| Crystal | Symmetry | Theory | Remark | r11 (electronic contribution) [pm/V] | r23 (electronic contribution) [pm/V] | r31 (electronic contribution) [pm/V] | r42 (electronic contribution) [pm/V] | r21 (electronic contribution) [pm/V] | r51 (electronic contribution) [pm/V] |
|---|---|---|---|---|---|---|---|---|---|
| RbCO$_{2}$N$_{5}$ | Cc, no. 9 | DFT-r2SCAN | signs depend on the cell's orientation | -1.23 | 1.12 | 0.96 | 1.16 | 0.82 | -0.24 |